{"formula": "CH₃CH₂OH* → CH₃CH₂O* + H* on Mo(110) precovered with 2.7 CH₂CHCH₂/nm²", "case": "1.12 nm² of surface per periodic cell", "xc": "harmonic transition-state theory on r2SCAN+rVV10//rev-vdW-DF2", "remark": "the same calculation in rev-vdW-DF2 missed its lab check on clean surfaces' barriers", "log₁₀ of the forward rate constant kf (s⁻¹) at 200 °C": 12.1, "log₁₀ of the forward rate constant kf (s⁻¹) at 300 °C": 12.3, "log₁₀ of the forward rate constant kf (s⁻¹) at 400 °C": 12.4, "common logarithm of the rate constant of the back reaction in s⁻¹ per site, at 300 °C and unit coverages": -3.2}
{"formula": "the reaction HCOOH* → HCO* + OH* on Rh(211) precovered with 1.7 (MeCp) per nm²", "case": "1.78 nm² cell", "xc": "harmonic transition-state theory on optB88-vdW//rev-vdW-DF2", "remark": "the same calculation in rev-vdW-DF2 missed its lab check on clean surfaces' barriers; the layer has a lower arrangement that the search missed", "log₁₀ of the forward rate constant kf (s⁻¹) at 200 °C": 7.8, "log₁₀ of the forward rate constant kf (s⁻¹) at 300 °C": 8.8, "log₁₀ of the forward rate constant kf (s⁻¹) at 400 °C": 9.4}
{"formula": "N₂O* dissociation to N₂* and O* on Ir(111) with 1.9 preadsorbed methylcyclopentadienyl groups per nm²", "case": "1.61 nm² of surface per periodic cell", "xc": "harmonic transition-state theory on r2SCAN+rVV10//rev-vdW-DF2", "remark": "the same calculation in rev-vdW-DF2 missed its lab check on clean surfaces' barriers", "log₁₀ of the forward rate constant kf (s⁻¹) at 200 °C": 12.7, "log₁₀ of the forward rate constant kf (s⁻¹) at 300 °C": 12.8, "log₁₀ of the forward rate constant kf (s⁻¹) at 400 °C": 12.8, "common logarithm of the rate constant of the back reaction in s⁻¹ per site, at 300 °C and unit coverages": -6.7, "log10 of the reactive sticking probability at 300 °C, assuming no blocking by the layer": 0.0}
{"formula": "reaction Ru(Me-amd)2(CO)2* → Ru(Me-amd)(CO)2* + Me-amd* on Ru(0001) precovered with 5.0 CH3 per nm²", "case": "1.59 nm² cell, Me-amd: N,N'-dimethylacetamidinate", "xc": "harmonic transition-state theory on r2SCAN+rVV10//rev-vdW-DF2", "remark": "the same calculation in rev-vdW-DF2 missed its lab check on clean surfaces' barriers; DFT didn't follow the whole path; may be too fast, as any rise to the separated fragments isn't counted", "log₁₀ of the forward rate constant kf (s⁻¹) at 200 °C": 7.2, "log₁₀ of the forward rate constant kf (s⁻¹) at 300 °C": 8.2, "log₁₀ of the forward rate constant kf (s⁻¹) at 400 °C": 9.0}